{"formula": "BaGaN", "sg": "C2/m", "case": "(11-2) surface, ending in Ga over Ba2N2", "xc": "DFT-r2SCAN", "directionally averaged tensile surface stress [N/m]": 0.3}
{"formula": "(11-1)-oriented B2ErNi2 surface", "sg": "C2/c, #15", "case": "top layer Er, then Ni", "xc": "DFT-r2SCAN", "directionally averaged tensile surface stress [N/m]": 1.5}
{"formula": "(110)-oriented EuSn3 surface", "sg": "Pm-3m, #221", "case": "top layer half a plane of Sn, then EuSn", "xc": "DFT-r2SCAN", "directionally averaged tensile surface stress [N/m]": 0.3}
{"formula": "(10-11)-oriented Ga3Nb2Pt surface", "sg": "P63/mmc, #194", "case": "top layer half a plane of Pt, then 2 Ga", "xc": "DFT-r2SCAN", "directionally averaged tensile surface stress [N/m]": 1.9}
{"formula": "(0001)-oriented MoO12Sc6 surface", "sg": "R-3, #148", "case": "top layer 3 O, then 3 O and 3 Sc", "xc": "DFT-r2SCAN", "directionally averaged tensile surface stress [N/m]": 2.6}
{"formula": "Sr3Ga2O6", "sg": "I4/mmm", "case": "(101) surface, ending in GaO over O", "xc": "DFT-r2SCAN", "directionally averaged tensile surface stress [N/m]": 2.1}
{"formula": "(011)-oriented MnS4ScZn surface", "sg": "Imma, #74", "case": "top layer half a plane of Mn, then Zn", "xc": "DFT-r2SCAN", "directionally averaged tensile surface stress [N/m]": -0.4}
{"formula": "(001)-oriented Ge3NiY surface", "sg": "Cmmm, #65", "case": "top layer half a plane of YGe, then NiGe2", "xc": "DFT-r2SCAN", "directionally averaged tensile surface stress [N/m]": 1.1}